Simulation summary

DD-PBE0 on HSE06 geometries predicts that Ag$_{\mathrm{Si}}$–H$_{\mathrm{i}}$ in c-silicon (charge +1, spin 1/2, about C1 symmetry, nucleus: Si with 3 Si at 2.32 to 2.35 Å and 1 Ag at 2.52 Å, with the most spin) (remark: the isotropic part lacks core polarization) has an isotropic part of the ²⁹Si hyperfine tensor of -89.6 MHz and an axial component b of the ²⁹Si hyperfine tensor (A∥ = a + 2b) of -34.8 MHz.
hybrid DFT (HSE06) gives a Va$_{\mathrm{C}}$ center in 4H-silicon carbide (4H polytype, charge +1, spin 1/2, on the quasi-cubic site of C, about Cs symmetry, nucleus: Si with 3 C at 1.86 to 1.90 Å, 3.24 Å from the atom with the most spin, mean of 2 alike) (remark: the isotropic part lacks core polarization) an isotropic part of the ²⁹Si hyperfine tensor of -119 MHz and an axial component b of the ²⁹Si hyperfine tensor (A∥ = a + 2b) of -15.8 MHz.